DFT results

B19 NbPt, +3.6% shear strain between [010] and [001] by hybrid DFT (HSE06) (remark: without LO-TO splitting) => highest optical phonon frequency at Γ 208 cm⁻¹